Calculated properties

[PBE0-D3(BJ)/SMD//B3LYP-D4] oxidative attack of the HO2⁻ ion in water on the Si–Si bond of SiF2-Si at a (100)-type edge of the hydrogen-terminated Si10 cage model of silicon, stepwise oxidative pathway, 1 M etchant, 3 added explicit waters (remark: this method missed its lab check; no saddle was found, so a constrained structure stands in for it): G_rel of the 1st TS (forming Si–O bond, 25 °C, zero at separated reactants) = 35.0 kJ mol⁻¹
[PBE0-D3(BJ)/SMD//B3LYP-D4] aqueous cleavage of the Si-Br bond of Si(SiH3)3-Br (a cluster model of silicon after a halogen's etch) by water (helped by F⁻), 3 additional explicit water molecules, 1 M etchant, associative mechanism (remark: this method missed its lab check; no saddle was found, so a constrained structure stands in for it; in ωB97M-V/SMD it lies below a neighboring minimum, so is no barrier from that side): G_rel of the 1st TS (forming Si–O bond, 25 °C, zero at separated reactants) = 29.2 kJ mol⁻¹
[LC-ωPBE-D3(BJ)/SMD//B3LYP-D4] hydrolysis of the Si–Ge bond in the SiGe cluster model SiH2(OH)-Ge(SiH3)3 by H2O in aqueous solution, extra explicit H2O: 3, medium: pure water, mechanism: associative (remark: this method missed its lab check; the vibrations don't confirm a saddle): G_rel of the 1st TS (forming Si–O bond, 25 °C, zero at separated reactants) = 52.0 kJ mol⁻¹
[ωB97M-V/SMD//B3LYP-D4] aqueous cleavage of the Si-O bond of Si(OSi(OH)3)2F-OSi(OH)3 (a cluster model of SiO2) by water, extra explicit H2O: 3, medium: pure water, mechanism: associative (remark: this method missed its lab check; in ωB97M-V/SMD it lies below a neighboring minimum, so is no barrier from that side): G_rel of the 1st TS (forming Si–O bond, 25 °C, zero at separated reactants) = 41.8 kJ mol⁻¹
[PBE0-D3(BJ)/SMD//B3LYP-D4] the aqueous cleavage of the Si-O bond of Si(CH3)3-OSiH3 (a cluster model of a low-k organosilicate) by NH3, 3 further explicit waters, etchant at 1 mol/L, associative path (remark: this method missed its lab check; in ωB97M-V/SMD it lies below a neighboring minimum, so is no barrier from that side): G_rel of the 1st TS (forming Si–N bond, 25 °C, zero at separated reactants) = 76.6 kJ mol⁻¹
[PBE0-D3(BJ)/SMD//B3LYP-D4] the aqueous cleavage of the Si-O bond of SiF3-OSiH3 (a cluster model of SiO2) by water (helped by NH3), 3 further explicit waters, etchant at 1 mol/L, associative path (remark: this method missed its lab check; no saddle was found, so a constrained structure stands in for it; in ωB97M-V/SMD it lies below a neighboring minimum, so is no barrier from that side): G_rel of the 1st TS (forming Si–O bond, 25 °C, zero at separated reactants) = 31.2 kJ mol⁻¹
[PBE0-D3(BJ)/SMD//B3LYP-D4] rupture of the Ge–Si bond of GeH2(SiH3)-SiH3 (a molecular model of SiGe) by F⁻-assisted water attack in aqueous medium, with 3 extra water molecules treated explicitly, 1 mol L⁻¹ etchant, direct pathway involving no adduct (remark: this method missed its lab check; no saddle was found, so a constrained structure stands in for it): relative free energy of the first TS at 25 °C (Ge–O formation, Ge–Si rupture and H transfer, separated reactants taken as zero) = 173.8 kJ mol⁻¹
[r2SCAN-D4/SMD//B3LYP-D4] cleavage of the Si–O bond by aqueous OH⁻ in the SiF3-OSiH3 cluster model of SiO2, 3 additional explicit water molecules, 1 M etchant, associative mechanism (remark: this method missed its lab check; no saddle was found, so a constrained structure stands in for it; in ωB97M-V/SMD it lies below a neighboring minimum, so is no barrier from that side): G(TS1) − G(separated reactants) for Si–O bond formation with H transfer at 25 °C = 30.0 kJ mol⁻¹
[PBE0-D3(BJ)/SMD//B3LYP-D4] the aqueous cleavage of the Si-Ge bond of SiHF2-GeH3 (a cluster model of SiGe) by OH⁻, 3 further explicit waters, etchant at 1 mol/L, associative path (remark: this method missed its lab check; no saddle was found, so a constrained structure stands in for it): G(TS1) − G(separated reactants) for Si–O bond formation with H transfer at 25 °C = 41.9 kJ mol⁻¹
[ωB97M-V/SMD//B3LYP-D4] aqueous cleavage of the Si-Si bond of Si(OSiH3)(SiH3)(OH)-SiH3 (a cluster model of silicon with oxygen) by water, extra explicit H2O: 3, medium: pure water, mechanism: associative (remark: this method missed its lab check; in ωB97M-V/SMD it lies below a neighboring minimum, so is no barrier from that side): ΔG(separated reactants → TS1) for Si-O formation with 2 H transfers at 25 °C = 81.1 kJ mol⁻¹, ΔG‡ for H transfer via TS3 measured from the separated reactants at 25 °C = 70.2 kJ mol⁻¹
[LC-ωPBE-D3(BJ)/SMD//B3LYP-D4] Ga-P bond oxidation in an aqueous medium with Cl2 as the oxidizing agent (GaP represented by a Ga(OH)2(H2O)-PH2 cluster), stepwise oxidative pathway, 1 M etchant, 3 added explicit waters (remark: this method missed its lab check; no saddle was found, so a constrained structure stands in for it; includes the metal's uptake of water; the metal may hold too few waters): Gibbs energy of the first transition state relative to the separated reactants (P-Cl forms and Cl-Cl breaks, 25 °C) = -1.9 kJ/mol, ΔG of TS2 vs. separated reactants (P–Cl formation, 25 °C) = -220.1 kJ mol⁻¹
[LC-ωPBE-D3(BJ)/SMD//B3LYP-D4] HF-assisted hydrolysis of the Si–Br bond in SiH3-Br in aqueous solution, 3 additional explicit water molecules, 1 M etchant, associative mechanism (remark: this method missed its lab check; no saddle was found, so a constrained structure stands in for it): G_rel of the 1st TS (forming Si–O bond, 25 °C, zero at separated reactants) = 29.6 kJ mol⁻¹
[LC-ωPBE-D3(BJ)/SMD//B3LYP-D4] Si–Si bond-breaking reaction between liquid water and an edge SiH2-Si unit of the H-saturated Si10 cage representing a silicon (100) facet, adduct-free direct route in pure H₂O, 3 explicit waters in addition to the reactants (remark: this method missed its lab check; no saddle was found, so a constrained structure stands in for it): Gibbs energy of the first transition state relative to the separated reactants (Si-O forms, Si-Si breaks and 2 H transfers, 25 °C) = 144.1 kJ/mol
[LC-ωPBE-D3(BJ)/SMD//B3LYP-D4] aqueous cleavage of the Si-O bond of Si(CH3)3-OSi(OH)3 (a cluster model of a silylated oxide or low-k film) by H2O2 (keeping its O-O bond), 3 additional explicit water molecules, 1 M etchant, associative mechanism (remark: this method missed its lab check; in ωB97M-V/SMD it lies below a neighboring minimum, so is no barrier from that side): ΔG(separated reactants → TS1) for Si-O formation with 2 H transfers at 25 °C = 137.6 kJ mol⁻¹, ΔG_TS2 (Si-O breaking + 2 H transfers, T = 25 °C, relative to the free reactants) = 138.5 kJ mol⁻¹
[r2SCAN-D4/SMD//B3LYP-D4] Ga–O bond cleavage in Ga(OH)2(H2O)-OGa(OH)2(H2O) (a cluster model of Ga2O3) by H2O2 in aqueous solution with the reagent's O–O bond left intact, with 3 extra explicit water molecules and 1 M etchant, route where the new group first attaches to the metal (remark: this method missed its lab check; in ωB97M-V/SMD it lies below a neighboring minimum, so is no barrier from that side; includes the metal's uptake of water; the metal may hold too few waters; forms with a further bridge, which can be much lower, were left out): G_rel of the 1st TS (forming Ga–O bond, 25 °C, zero at separated reactants) = 5.2 kJ mol⁻¹, Gibbs free energy of TS2 (2 H transfers) relative to the separated reactants at 25 °C = -4.4 kJ mol⁻¹
[PBE0-D3(BJ)/SMD//B3LYP-D4] the aqueous cleavage of the Si-O bond of SiF3-OSO2OH (a cluster model of SiO2 in sulfuric acid) by HF2⁻, 3 further explicit waters, etchant at 1 mol/L, associative path (remark: this method missed its lab check; no saddle was found, so a constrained structure stands in for it): G_rel of the 1st TS (forming Si–F bond, 25 °C, zero at separated reactants) = -62.7 kJ mol⁻¹